crystal & system & functional & remark & result \\
\hline
primitive tetragonal LuRh4B4 & DFT-r2SCAN optimised crystal structure & r²SCAN + spin-orbit coupling & - & mean Fermi velocity 3.84 ×10⁵ m/s \\
bare Ru(0001) & C atom (in CH3N; bonded to 3 H and N) of the adsorbed product of the step NMe2* → NMe* + CH3* (earlier: NMe2 is adsorbed alone), coverage 0.99 per nm² & r²SCAN ΔSCF on r²SCAN+rVV10 geometries & its lab check passed, but had no case like this; the product may have lower forms & core-level C 1s binding energy (from the Fermi level, calibrated to one measured line) 285.17 eV \\
InGaZnO4 (amorphous) & In atom (bonded to 6 O; 2.23 Å from the defect) at an O vacancy (charge +2; the missing O was bonded to 3 In and 1 Zn; nearest metals In at 2.2 Å, Zn at 2.3 Å, In at 2.4 Å, In at 2.6 Å and Ga at 3.1 Å) & DFT (r2SCAN) & such values missed their lab check, which had only other elements; a learned potential made the glass & quadrupole coupling C_Q of ¹¹⁵In 304 MHz; field-gradient asymmetry η 0.23 \\
a-InGaZnO (In:Ga:Zn = 5:1:6) & Zn atom (bonded to 4 O; 3.97 Å from the defect) at interstitial H (charge +1; as a hydroxyl; nearest metals Zn at 2.3 Å, In at 2.4 Å, In at 2.5 Å, Zn at 2.6 Å and In at 3.0 Å) & LAK on r²SCAN geometries & such values missed their lab check; a learned potential made the glass & quadrupole coupling C_Q of ⁶⁷Zn 29.9 MHz \\
N on O's site in amorphous In-Zn oxide (In:Zn = 1:3) & at an O site originally bonded to Zn at 2.02 Å, In at 2.11 Å, In at 2.11 Å, In at 2.45 Å, Fermi level at the conduction band minimum, against ½N2 and ½O2 & DD-PBE0 & a learned potential made the glass; not checked against measurements, and a related check on crystals missed; a single hole may be bound too weakly; one site in one model & formation energy (charge 0) 4.59 eV \\
Zn-Hf co-doped wurtzite AlN with 8.33% Zn and 8.33% Hf on the cation sites & (0001) film, equibiaxial strain 0%, one SQS realization (Al40Zn4Hf4N48), single polarization domain & DFT (LDA) & not checked against measurements & piezoelectric constant e33 1.93 C/m²; piezoelectric constant e31 -0.73 C/m²; piezoelectric constant e15 -0.35 C/m²; piezoelectric constant e31,f of a clamped film -1.49 C/m² \\
β-Si3N4 (0001) facet functionalized with NH2 at 6.0/nm² and NH at 6.0/nm² & Si atom (in SiH2; bonded to 2 H, and to 2 N of the surface) of the adsorbed product of the step N-H* + N-SiH3* → (N)2SiH2* + H2 (earlier: SiH3(NiPr2) binds at N-H and loses NiPr2 as HNiPr2), surface coverage 0.67 nm⁻² & r²SCAN ΔSCF on r²SCAN+rVV10 geometries & not checked against measurements; the product may have lower forms & core-level Si 2p3/2 binding-energy shift (relative to Si bonded to 3 H and N in gaseous SiH3(NiPr2)) -1.72 eV; initial-state part of the Si 2p3/2 shift (relative to Si bonded to 3 H and N in gaseous SiH3(NiPr2)) -0.46 eV; final-state (screening) part of the Si 2p3/2 shift (relative to Si bonded to 3 H and N in gaseous SiH3(NiPr2)) -1.26 eV \\
amorphous In-Ga-Zn oxide (In:Ga:Zn = 2:2:1) & Zn atom (bonded to 5 O; 3.14 Å from the defect) at interstitial H (charge +1; as a hydroxyl; nearest metals Ga at 2.5 Å, Zn at 2.6 Å, In at 2.8 Å, In at 2.8 Å and In at 3.0 Å) & HSE06 on r²SCAN geometries & such values missed their lab check; a learned potential made the glass & quadrupole coupling C_Q of ⁶⁷Zn 8.7 MHz \\
(101) surface of α-cristobalite SiO2 with a single-silanol density of 4.9 nm⁻² & O atom (in C2H8AlHfO3; bonded to Al and Hf; accepting an H bond from O) of the adsorbed product of the step Hf-O-H* + AlMe3 → Hf-O-AlMe2* + CH4 (earlier: HfCl4 binds at O-H and loses Cl as HCl, then H2O replaces the grafted group's Cl with OH, releasing HCl (three times)), surface coverage 0.61 nm⁻² & PBEsol ΔSCF on r²SCAN+rVV10 geometries & not checked against measurements; the product may have lower forms & core-level O 1s binding-energy shift (relative to O bonded to 2 H in gaseous H2O) -3.75 eV \\
SiH4(ads) → SiH3(ads) + H(ads) on acetylacetonate-covered Rh(111) (1.3 ligands/nm²) & 1.57 nm² cell, acac: acetylacetonate & harmonic transition-state theory on r²SCAN+rVV10//rev-vdW-DF2 & the same calculation in rev-vdW-DF2 missed its lab check on clean surfaces' barriers; the path may rise further; only an estimate, as no saddle converged; the slab's lower magnetic state isn't used; further bonds break past the saddle & log10 of the reaction probability per collision from the gas (300 °C, if the layer doesn't block it) -0.6 \\
As dangling bond (backed by one Al, one Ga and one In) with O in place of the As near the interface of Al2O3 on As-terminated In0.5Ga0.5As(001) & In0.5Ga0.5As side of interface 2 with Al2O3 (lower In0.5Ga0.5As(001) face, As-terminated), distance 0.8 Å & DFT (r2SCAN) & one site in one model; shallow levels aren't counted & stable charge with the Fermi level at the VBM of In0.5Ga0.5As 0.00 e; stable charge with the Fermi level at the CBM of In0.5Ga0.5As -2 e \\
the reaction SiHSiH* → 2 SiH* on Mo(321) & - & r²SCAN+rVV10//rev-vdW-DF2 & the same calculation in rev-vdW-DF2 missed its lab check & activation barrier from the adsorbed reactant 0.53 eV \\
pair of neutral Fe and Rh atoms in vacuum & lowest-energy state found, with respect to the isolated atoms & scalar-relativistic r²SCAN & not checked against measurements & interaction energy (0.25 Å apart) 11822.9 eV; interaction energy (0.3 Å apart) 7578.3 eV; interaction energy (0.35 Å apart) 5086.0 eV; interaction energy (0.4 Å apart) 3535.1 eV; interaction energy (0.45 Å apart) 2524.6 eV; interaction energy (0.5 Å apart) 1853.2 eV \\
HfCl4 adsorbed on fluorinated β-Ga2O3(010), with 2.9 terminal F and 8.7 bridging F per nm² & coverage 0.73 per nm², intact & RPBE-D3//r²SCAN+rVV10 & not checked against measurements; the surface is metastable, as it has a lower form; at best metastable, as a reacted form is lower in r2SCAN+rVV10; a bond of the surface opens & adsorption energy (negative if bound) -0.78 eV \\
the asymmetric 70° grain boundary (1 -1 0)/(5 -1 -12) in C11b MoSi2 & - & RPBE & not checked against measurements & grain boundary energy 1.58 J/m² \\
amorphous Ga-Zn-O with Ga:Zn = 1:1 & O atom (bonded to 1 Ga and 2 Zn at 1.81 to 1.99 Å), undefected host, quenched structure no. 2 & LAK on r²SCAN geometries & such values missed their lab check; a learned potential made the glass & quadrupole coupling C_Q of ¹⁷O 4.34 MHz \\